DFT results

a learned potential gives monoclinic CuFeO5P in C2/c, monoclinic (pair: Cu Fe) a lowest two-atom swap energy from a machine-learned potential of 0.61 eV and a ΔE of the lowest-energy competing ordering in a small cell (machine-learning potential) of 30 meV/atom.